- BaSrTi2O6 (space group Pm), +2.4% biaxial strain in the (001) plane, other dimensions held: PBE (remark: doubtful) hole effective mass mh* harmonically averaged over directions 1.317 m0